Simulation summary

Crystal; Space group; Case; Method; Remark; Longitudinal speed of sound in a polycrystal [km/s]; Transverse speed of sound in a polycrystal [km/s]; Elastic Debye temperature [K]
Fe3InSn2; No. 191; -; PBEsol; not the ground state; 4.987; 2.831; 363.3
TiCo4Cu; No. 216; -; EAM (force field); -; 5.537; 2.843; 407.1
MnRu2Co; No. 139; -; PBEsol; not the ground state; 6.848; 3.972; 574.6
Mn4CoIr3; I4/mmm; -; PBEsol; -; 5.178; 2.656; 377.0
KHgBr3; No. 221; -; PET-MAD-S 1.6 (machine-learned potential); -; 3.037; 1.560; 160.5
ZnRh7; No. 225; -; HSE06; -; 6.122; 3.407; 474.6
Ti4MoGeSi2; No. 65; -; PBEsol; -; 6.418; 3.205; 437.7
Mn4PtPdNi2; No. 65; at 10 GPa; PBEsol; -; 6.188; 3.420; 504.3
Gd3Cd7; No. 65; -; r2SCAN; -; 3.092; 1.479; 171.8
MnFeHfGe2; No. 119; -; PBEsol; -; 5.066; 2.545; 347.9
BaNdPt4; No. 216; -; MACE-MPA-0 (machine-learned potential); -; 3.510; 1.655; 201.6
SnTe2; No. 227; -; SevenNet-l3i5 (machine-learned potential); -; 2.077; 1.021; 103.9